| Formula | Space group | Case | Method | Remark | Substitution energy E<sub>sub</sub> [eV] |
|---|---|---|---|---|---|
| RhSi<sub>3</sub>As<sub>2</sub> | #1 | Ir replacing Rh (site 1 of 2), 1 in every 6 substituted | HSE06 | doubtful: it includes the strain energy of another functional's geometry | 0.05 |
| Sr2Ru2As2N | C2/m | Sb substituting for As, 1 in 8 | PET-OMAD-S (machine-learned potential) | - | 0.56 |
| Sn<sub>3</sub>Sb<sub>2</sub>Se<sub>6</sub> | #162 | Cu replacing Sn (site 2 of 2), 1 in every 9 substituted | PET-OMat-S (machine-learned potential) | - | 1.11 |
| ordered Ga<sub>0.375</sub>Al<sub>0.625</sub>P<sub>0.625</sub>Sb<sub>0.375</sub> | #25 | Si replacing Al (site 2 of 5), 1 in every 10 substituted | r2SCAN | doubtful | 1.71 |
| LiZn<sub>2</sub>GaSe<sub>4</sub> | #121 | Sn replacing Ga, 1 in every 4 substituted | r2SCAN | - | 1.76 |
| Sc2HfRu3 | P-3m1 | Ni substituting for Ru (next to 1 Hf and 7 Sc), 1 in 18 | PET-OMat-S (machine-learned potential) | - | -0.20 |
| K<sub>2</sub>PdF<sub>4</sub> | #123 | O replacing F, 1 in every 16 substituted | HSE06 | - | 3.03 |
| Ti<sub>5</sub>Ru<sub>4</sub>Ga | #123 | Al replacing Ga, 1 in every 4 substituted | r²SCAN+SOC | doubtful: it includes the strain energy of another functional's geometry | 0.15 |